Computed values

When the aqueous cleavage of the B-O bond of BF<sub>2</sub>-OSi(OH)<sub>3</sub> (a cluster model of borosilicate glass) by HF with H<sub>3</sub>PO<sub>4</sub> (with 3 extra water molecules treated explicitly, 1 mol L⁻¹ preassembled etchant, via an associative pathway) is calculated with PBE0-D3(BJ)/SMD//B3LYP-D4 (remark: this method missed its lab check; in ωB97M-V/SMD it lies below a neighboring minimum, so is no barrier from that side), the G(TS1) − ΣG(isolated reactants) at 25 °C (B–F bond formation and 2 H transfers) is 15.0 kJ mol⁻¹ and the relative free energy of the second transition structure (H transfer) at 25 °C, with the sum of the isolated reactants set to zero is -31.2 kJ mol⁻¹.
We ran r2SCAN ΔSCF on In-Ga-Zn oxide (amorphous, 1:4:1 metal atomic ratio) (pristine, quenched model 7) (remark: such values missed their lab check; a learned potential made the glass) and found that its shift in mean XPS binding energy difference (O 1s − In 3d), referenced to crystalline In<sub>2</sub>O<sub>3</sub> is 0.31 eV, its shift in mean XPS binding energy difference (O 1s − Ga 2p), referenced to crystalline β-phase Ga<sub>2</sub>O<sub>3</sub> is -0.19 eV and its shift in mean XPS binding energy difference (O 1s − Zn 2p), referenced to crystalline ZnO is -0.03 eV.
We ran HSE06 hybrid DFT on an Ir-on-Ti substitution in rutile titania (charge +2, spin 3/2, about D2h symmetry, nucleus: Ti with 6 O at 1.93 to 2.06 Å, 3.63 Å from the atom with the most spin, mean of 4 alike) and found that its atomic spin population (Voronoi partitioning) is 0.000 electrons and its d-orbital spin population in the atom's PAW sphere is -0.001 electrons.
We ran r2SCAN meta-GGA on a free-standing 3.15 nm thick (100) film of PtAl2 in Fm-3m (21 atomic layers, both faces Al-terminated) and found that its N(E<sub>F</sub>) is 0.361 states/(eV atom).
When the gas-phase silylation Co(acac)2 + Si2H6 → Co(SiH3)(acac) + SiH3OC(CH3)(CHC(CH3)(O)) (acac: acetylacetonate) is calculated with ωB97X-D3(BJ), the R_Co–O (reacting bond in reactant 1) is 1.95 Å, the Mayer bond order of the reacting Co-O bond in the first reactant is 0.97, the Hirshfeld atomic charge on cobalt in reactant 1 is 0.43 e, the reacting Si–Si bond distance in reactant 2 is 2.33 Å, the second-reactant Si–Si Mayer bond order for the bond that reacts is 0.95 and the Hirshfeld charge q(Si) at the reaction centre of the second reactant is 0.2 e.
When monolayer α-In<sub>2</sub>Se<sub>3</sub>-type AlGaSe<sub>3</sub> whose planes run Se, Al, Se, Ga, Se from the bottom (the polar form is the one with its fourfold metal below, in a form with sixfold metals and the middle anion off-centre, on its own relaxed lattice) is calculated with r2SCAN+rVV10 (remark: not checked against measurements), the total energy minus that of the polar structure is -5.69 meV per 5-atom cell.
When the band of the O-H stretch of weakly hydrogen-bonded OH bonded to Hf (2 modes per cell) at the reacting site after the step Mo(CO)6 → Mo(CO)5* + CO on hydroxylated monoclinic HfO<sub>2</sub>(-111) slab carrying 2.3 bridging and 2.3 terminal OH groups per square nanometer (slab model with a cell area of 1.3 nm²) is calculated with r2SCAN+rVV10 (remark: not checked against measurements; the product may have lower forms), the infrared intensity I<sub>⊥</sub> (per cell, field perpendicular to the surface plane) is 17 km/mol.
When the Zr–Zr complex (Zr<sub>Al</sub>–Zr<sub>Al</sub>) in wurtzite aluminium nitride (charge +1, spin 1/2, about Cs symmetry, nucleus: Zr with 4 N at 2.04 to 2.09 Å, part of the defect and with the most spin, mean of 2 alike) is calculated with HSE06 hybrid DFT (remark: hardly checked against measurements for such a metal; the orbital term is left out, and may be large; the isotropic part lacks core polarization), the anisotropic component (A∥ − A<sub>iso</sub>)/2 of the ⁹¹Zr hyperfine tensor is -25.5 MHz.
When solid Pt(cod)(Me)Br (molecular crystal structure, sp. gr. P212121, primitive cell containing 4 f.u.) is calculated with rev-vdW-DF2 (remark: this method missed its lab check on differences between like compounds), the zero-point contribution to ΔH<sub>sub</sub> is -0.5 kJ mol⁻¹.
When a parallel-plate capacitor of wurtzite-type Al<sub>0.67</sub>Sc<sub>0.33</sub>N(0001) with both Pt(111) plates grounded (8 cation planes thick, ordered alloy with zigzag chains of the rarer cation, fcc Pt strained to fit the film, abrupt single-domain model, polarized from bottom to top, with one N vacancy in the outermost layer at the top interface, one per 55 Å², neutral cell, planes counted from the interface that the polarization points away from) is calculated with r2SCAN+rVV10 (remark: not checked against measurements), the LDOS at E<sub>F</sub> (cation plane 7) is 0.0042 per eV per cation and the LDOS at E<sub>F</sub> (cation plane 8) is 0.024 per eV per cation.
We ran HSE06 on r2SCAN geometries on an In atom (neighbours O at 2.05, 2.13, 2.21 and 2.33 Å; H at 1.79 Å; nearest metal In at 3.14 Å; 1.79 Å from the defect) at interstitial H (charge -1; as H on metal; nearest metals In at 1.8 Å, Ga at 2.1 Å, In at 2.7 Å, In at 2.9 Å and In at 3.3 Å) in amorphous oxide of In and Ga in the atomic ratio 3:1 (remark: such values missed their lab check, which had only other elements; a learned potential made the glass; usually not the lowest form at this charge; the sign means little, as η is near 1) and found that its ¹¹⁵In quadrupolar coupling constant C_Q is 390 MHz and its EFG asymmetry parameter η is 0.98.
When one impact of a neutral 50 eV Xe atom on Si(100)-(2×1), with one Cl on each dimer atom (incident along the normal, aimed at a point 0.1 Å from the highest Si atom, on a line that passes 0.75 Å from Cl 1.9 Å above the top and 0.10 Å from Si at the top, slab at 0 K, depths below the host's highest atom, negative above it) is calculated with r2SCAN molecular dynamics (remark: one trajectory, not a mean), the change in potential energy ΔU at t = 1.3 fs is -0.02 eV, the change in potential energy ΔU at t = 8.9 fs is 0.05 eV, the change in potential energy ΔU at t = 16.5 fs is 0.80 eV, the change in potential energy ΔU at t = 24.2 fs is 4.64 eV, the change in potential energy ΔU at t = 32.7 fs is 11.40 eV and the change in potential energy ΔU at t = 43.6 fs is 5.54 eV.
When the aqueous oxidation of the Si-P bond of SiH2(OH)-PH2 (a cluster model of phosphorus-doped silicon) by ClO⁻ (multistep oxidation in 1 M etchant with 3 extra explicit solvent waters) is calculated with DLPNO-CCSD(T)/CBS//B3LYP-D4 plus ωB97M-V/SMD solvation (remark: this method missed its lab check; the change with temperature is unreliable; only the oxidant's O transfer was searched, and its Cl transfer may be much faster), the log10 of the reaction rate per bond in 1/s from the Eyring equation at 80 °C with 1 M etchant is 5.0.
We ran rev-vdW-DF2 on the reaction Ir(CH2CHCH2)3* → Ir(CH2CHCH2)2* + CH2CHCH2* on Ir(211) precovered with 7.7 NH per nm² (1.82 nm² cell) (remark: this method missed its lab check on clean surfaces' barriers) and found that its forward activation barrier from the adsorbed reactant is 0.54 eV, its transition-state level on the energy profile, with the gas-phase reactant as zero is -1.32 eV and its coverage-induced shift of the transition-state energy from its clean-surface value, both relative to the gas phase is 3.99 eV.
When an O atom (bonded to 2 In and 1 Ga; 3.98 Å from the defect) at interstitial H (charge +1; as a hydroxyl; nearest metals In at 2.5 Å, Zn at 2.5 Å, Zn at 2.5 Å, Ga at 2.8 Å and Zn at 3.1 Å) in InGaZnO<sub>4</sub> in the amorphous state is calculated with HSE06 on r2SCAN geometries (remark: such values missed their lab check; a learned potential made the glass), the nuclear quadrupole coupling constant C_Q of ¹⁷O is 4.87 MHz.
When a Ga atom (bonded to 4 O at 1.79 to 1.89 Å) (the higher in coupling of 2 such) in amorphous oxide of In and Ga in the atomic ratio 1:5 (pristine, quenched model 6) is calculated with LAK on r2SCAN geometries (remark: such values missed their lab check; a learned potential made the glass), the ⁷¹Ga C_Q is 24.8 MHz.